Simulation summary

Q: What does PBEsol ΔSCF on r2SCAN+rVV10 geometries give for a surface Mo atom (bonded to H and 10 Mo, and to C and Ga of the adsorbate; 0.1 Å above the adsorbate-free surface's top heavy atom; one of 2 alike) beside intact adsorbed GaEt3 on clean Mo(110) surface (adsorbed at a surface density of 0.89 × 10¹⁴ per cm²) (remark: its lab check passed, but had no case like this; at best metastable, as a reacted form is lower)?
A: The E_B(Mo 3d5/2) (E_F = 0, calibrated to one experimental line) is 227.81 eV and the Mo 3d5/2 binding energy shift relative to the substrate peak is -0.09 eV.

Q: What does r2SCAN ΔSCF give for a Mo atom (bonded to 1 O at 2.08 Å, 9 Mo at 2.63 to 3.14 Å and 1 Al at 3.04 Å; in the electrode's outer plane) in a stack of amorphous Al2O3 between Mo(110) electrodes (remark: atoms' shifts narrowly missed their lab check; one small model of the interface; the stack has a lower, rebuilt form)?
A: The E_B(Mo 3d5/2) relative to E_F, calibrated to one measured peak is 228.16 eV and the Mo 3d core-level shift (CLS) with respect to the mean line inside the electrode is 0.08 eV.

Task: estimate the r2SCAN ΔSCF on r2SCAN+rVV10 geometries result for a Mo atom (in Cl4MoO; bonded to O and 4 Cl, and to O of the surface) of reacted MoOCl4 (inserted into a surface Si-O bond) on dried a-SiO2 slab with a free OH coverage of 1.4 nm⁻² and strained Si exposed at the surface (adsorbed at a surface density of 0.69 × 10¹⁴ per cm²) (remark: its lab check passed, but had no case like this; one small patch, and a learned potential made the glass; the surface is metastable, as it has a lower form; its calibration, in a metal, may not carry over; other products may be lower; less sure, as electrons probably drifted into a level that the hole pulls down; functionals disagree widely; less sure for a transition metal in a compound).
Answer: Mo 3d5/2 core ionization energy (relative to the vacuum level of the surface with no adsorbate, calibrated using one experimental peak) 239.40 eV

Task: estimate the r2SCAN ΔSCF on r2SCAN+rVV10 geometries result for a Mo atom (in F5Mo; bonded to 5 F, and to Ru of the surface) of the adsorbed product of the step MoF6 → MoF5* + F* on clean Ru(0001) surface (adsorbed at a surface density of 0.99 × 10¹⁴ per cm²) (remark: its lab check passed, but had no case like this; its calibration, in a metal, may not carry over; the product may have lower forms; less sure for a transition metal in a compound).
Answer: E_B(Mo 3d5/2) (E_F = 0, calibrated to one experimental line) 230.01 eV